r2SCAN+rVV10 predicts that the 6-cation-layer unsupported (001) slab of anatase TiO2 (space group I41/amd) (3 adsorbed NH3 per face in a 2×2 cell (57 Å²)) (remark: not checked against measurements; sensitive to the arrangement of H; the k-mesh can miss a band edge) has a χ (from bulk CBM, face with higher E_vac) of 3.04 eV and an E_vac − E_CBM(bulk) at the face with the lower vacuum level of 2.47 eV. r²SCAN gives one oxygen atom introduced into the amorphous W36Si14N50 structure (in one cell, at the highest saddle of the easiest endless path, with nearby atoms W 2.01, W 2.03, W 2.06, Si 2.11, N 2.23 Å away, without zero-point energy) (remark: not checked against measurements; for H in metallic glasses such barriers are mostly above the measured ones; a learned potential made the glass) a permeation activation energy (per atom, referenced to gas-phase triplet O2) of -0.54 eV and an energy barrier to diffusion E_diff of 3.82 eV.